{"formula": "aqueous reaction HF + C2H8O2Si2 (SMILES O[Si]1(O)C[SiH2]C1) → SiF(OH)2(CH2SiH2CH3)", "case": "purely implicit solvation in pure water, undissociated molecules at 1 M", "xc": "PBE0-D3(BJ)/SMD//B3LYP-D4", "remark": "checked against only a few measurements; the continuum hydrates HF too weakly", "Gibbs free energy change for the reaction at 25 °C [kJ/mol]": -182.4}
{"formula": "a Ge vacancy near the interface of SiO2 on Si0.5Ge0.5(001) strained to Si", "case": "9.0 Å into the Si0.5Ge0.5 from interface 2, at a site bonded to 2 Ge + 2 Si, Fermi level at the VBM of Si0.5Ge0.5, against Ge", "xc": "HSE", "remark": "one site in one model; a nearby site is lower; a lower state of another sort isn't counted; not checked against measurements", "formation energy (q = 0) [eV]": 3.37}
{"formula": "interstitial O in amorphous InGaZnO4 of low density (5.53 g/cm³)", "case": "at a site where it rests at charge 0 as a peroxide ion, with O bonded to Zn at 2.06 Å, Ga at 2.28 Å, In at 2.38 Å, and O bonded to Zn at 2.01 Å, In at 2.19 Å", "xc": "HISS", "remark": "a learned potential made the glass; not checked against measurements, and a related check on crystals missed; a single hole may be bound too weakly; one site in one model", "(0/-1) CTL below the CBM [eV]": 1.47, "(-1/-2) CTL below the CBM [eV]": 1.11, "(0/-1) CTL above the VBM [eV]": 2.10, "(-1/-2) CTL above the VBM [eV]": 2.46}
{"formula": "gaseous CuCl(OH2)", "case": "name: aquachlorocopper", "xc": "binary-encounter-Bethe (BEB) theory on G0W0 levels//ωB97X-D3(BJ)", "remark": "not checked against measurements", "kiz (Maxwellian, Te = 2 eV) [m³/s]": 3.4e-16, "kiz (Maxwellian, Te = 3 eV) [m³/s]": 2.4e-15, "kiz (Maxwellian, Te = 5 eV) [m³/s]": 1.3e-14, "kiz (Maxwellian, Te = 10 eV) [m³/s]": 6.3e-14}
{"formula": "Zn_3 cluster adsorbed on Ti(0001)", "case": "adsorbed without reacting with the surface", "xc": "RPBE", "remark": "the same calculation in r2SCAN+rVV10 missed its lab check; the slab's magnetism may be an artefact", "E(heaped or upright) − E(flat-lying) [eV]": 0.99}
{"formula": "gas-phase dissociative electron attachment e⁻ + ZnCpCl → ZnCl + Cp⁻", "xc": "CCSD(T)//ωB97X-D3(BJ)", "remark": "not checked against measurements", "thermochemical reaction threshold ΔE(0 K) [eV]": 1.43}
{"formula": "reaction SiF3-OHf(OH)3 + OH⁻ (aqueous Si–O cleavage, Hf silicate cluster model)", "case": "associative alternative to the lowest reaction path identified, at 1 M etchant with 3 more explicit waters", "xc": "LC-ωPBE-D3(BJ)/SMD//B3LYP-D4", "remark": "this method missed its lab check; the metal has fewer neighbors than in many solids, so may react far more easily than its film; the metal may hold too few waters; forms with a further bridge, which can be much lower, were left out", "Gibbs energy of activation at 25 °C taken as the largest increase from the reactants or any preceding minimum [kJ/mol]": 64.6}
{"formula": "cubic OsAl", "sg": "Pm-3m", "case": "freestanding NW (wire axis ∥ [111], D = 0.45 nm), 6-atom Al3Os3 repeat unit", "xc": "r²SCAN", "mean relative bond-length change Δd/d0 on relaxing the ideal bulk-truncated structure [%]": -0.1, "maximum internuclear distance across the wire [Å]": 3.0}
{"formula": "H-covered Ge(110)", "case": "reaction Si(SiH3)4(g) + H* → Si(SiH3)3* + SiH4(g) (exchange with a surface group; the two bonds swap partners) at a surface Ge atom, 1.36 nm² cell", "xc": "r²SCAN+rVV10", "remark": "not checked against measurements", "E_ads of the unreacted molecule (negative = bound) [eV]": -0.34, "net reaction energy including product desorption, from separated reactants to separated products [eV]": -0.42}
{"formula": "thermal ALD of Ru on Ru(10-15) from Ru(PhEt)(chd), then O3", "case": "doses: 10 Pa for 2 s then 100 Pa for 10 s, with 5 s purges, PhEt: ethylbenzene, chd: 1,3-cyclohexadiene", "xc": "a mean-field microkinetic model on RPBE//rev-vdW-DF2 (worse than guessing on published processes)", "remark": "this model missed its lab check; every site acts as a step edge in the model; the precursor already loosens a ligand as it lands; the model has no sink for the precursor's carbon, so any that stays limits growth; saturation is unsure, as dense layers rebuild the surface; no growth of Ru, with solid RuO2 favoured; that may be false, as this functional puts deposition too far uphill", "net GPC (Ru, 100 °C) [atoms/nm²]": 0.00}
{"formula": "aqueous cleavage of the Si-B bond of SiH2(OH)-BH3⁻ (a cluster model of boron-doped silicon) by F⁻ with NH4⁺", "case": "with 3 extra waters treated explicitly, 1 mol L⁻¹ preassembled etchant, direct pathway involving no adduct", "xc": "PBE0-D3(BJ)/SMD//B3LYP-D4", "remark": "this method missed its lab check", "Gibbs energy of activation at 25 °C taken as the largest increase from the reactants or any preceding minimum [kJ/mol]": 116.5, "log10(k_Eyring/s⁻¹) per bond at 25 °C with 1 mol/L pre-associated etchant": -7.6}
{"formula": "extra iron atom in fluorosilicate glass (SiOF) with F content of 7%", "case": "Fermi level in the centre of the gap", "xc": "r²SCAN", "remark": "not checked against measurements; the glass is a bond-switching model", "thermodynamically stable charge state [e]": 1}
{"formula": "a single Ga adatom on monolayer 1T-HfS2", "xc": "transition-state theory on rev-vdW-DF2 with r²SCAN+rVV10's prefactor", "remark": "the same calculation in r2SCAN+rVV10 missed its lab check on barriers", "hopping rate per path in the easiest direction at 25 °C [s⁻¹]": 1.9e+10, "hopping rate per path in the easiest direction at 100 °C [s⁻¹]": 4.7e+10}
{"formula": "amorphous In-Ga oxide (In:Ga = 2:1)", "case": "O atom (bonded to 2 In and 1 Ga; 2.66 Å from the defect) at an O vacancy holding two H (charge +2; as one H on metal and a hydroxyl; the missing O was bonded to 2 In and 2 Ga; nearest metals Ga at 1.9 Å, In at 2.2 Å, In at 2.3 Å, Ga at 3.3 Å and Ga at 3.5 Å)", "xc": "r²SCAN", "remark": "not checked against measurements; a learned potential made the glass; without the cell's charged background, about 0.2 eV higher per unit of positive charge; with the core hole its sign may differ", "initial-state O 1s core-level binding energy shift relative to the O average in the defect-free film [eV]": -0.11, "defect-induced initial-state shift in the O 1s binding energy of the same atom [eV]": 0.09}
{"formula": "tetragonal Al3Ti", "sg": "I4/mmm", "case": "substrate-free layer, 1.83 nm thick, parallel to the (101) plane, D0₂₂ structure, 21 atomic layers, Al-terminated on both faces with the cut 0.87 Å above the next Al layer", "xc": "PBEsol on rescaled r²SCAN geometries", "remark": "not checked against measurements", "formation energy per atom relative to the bulk compound at 0 K (chemical potential of excess atoms taken from aluminum metal) [eV/atom]": 0.180, "0 K surface excess energy per nominal area with a metallic Al reservoir for off-stoichiometric atoms [J m⁻²]": 1.70}
{"formula": "copper on Al sites in the RuAl(110) / Ta-terminated WC-type TaN(0001) coincidence interface", "case": "A = 1.51 nm² per solute, coincidence lattice of 6:10 surface meshes, azimuthal rotation 24.7°, TaN strained by 1.6% and -0.5%", "xc": "GGA-PBEsol", "remark": "the same calculation in r2SCAN missed its lab check; an idealized interface, with no sites tried inside the TaN; the conductor would break within itself first", "Rice-Wang ΔW_sep per solute, solute retained on the cleaved RuAl surface (< 0 embrittling) [eV]": 0.29}